According to r2SCAN meta-GGA, Co₅Rh₄ [I4/mmm] has an ε_misfit on InP(001) (best match with symmetry retained) of 7.2 %, a minimum coincidence cell area A_min on InP(001) for misfit up to 2% of 105 Å², a lattice mismatch strain with InP(001) for the best simple match that retains symmetry of 7.2 % and an epitaxial strain on InP(001) (best simple match) of 7.2 %.
According to r2SCAN meta-GGA, a Mo₃Si/CdZnTe₂(001) Schottky junction has an interfacial energy of 1.77 J/m².
According to r2SCAN+rVV10, Cu(100) [Fm3̄m] grown on SrSi₆N₈(010) [Imm2] (remark: this method failed a lab check: work of separation) has an ideal work of separation of 2.03 J/m².
According to r2SCAN+rVV10, Pm-3m CoAl(110) on Fm-3m Co(110) has an ideal work of separation of 4.25 J/m², a closest atomic contact across the interface of 2.29 Å and a Φ(CoAl) − Φ(Co) of 0.378 eV.